ωB97M-V/SMD//B3LYP-D4 run on first intermediate in the aqueous cleavage of the Si-N bond of Si(NH2)3-NHCH3 (a cluster model of SiCN) by HF with H3O⁺, 3 further explicit waters, etchant at 1 mol/L, its parts already together, associative path; at this point: adduct finished: Si-N Wiberg bond order (bond to the leaving group) = 0.51, intrinsic atomic orbital charge on the central Si = 1.73 e, intrinsic atomic orbital charge on the leaving N = -0.64 e, Si-O Wiberg bond order (new bond) = 0.48
r2SCAN run on Rh adatom on the Al-terminated (111) surface of CsCl-type RhAl, most stable termination, unreconstructed (remark: not checked against measurements; this ideal face wouldn't be stable in equilibrium) finished: Vineyard attempt frequency = 10 THz, magnitude of the saddle's imaginary frequency = 2.4 THz
r2SCAN-D4//ωB97X-D3(BJ) run on gas-phase dissociative electron attachment e⁻ + ZnCl(NEt2) → ZnCl⁻ + NEt2 (remark: not checked against measurements) finished: thermochemical threshold energy at 0 K = 0.74 eV
r2SCAN+rVV10 run on single Mn atom on free-standing monolayer 1H-MoTe2 with one Te of the top layer substituted by O, adsorbed state reached from the upper face, periodic substrate layer of 63 atoms finished: highest filled level relative to the vacuum (on the atom's side) = -4.42 eV, lowest empty level relative to the vacuum (on the atom's side) = -3.94 eV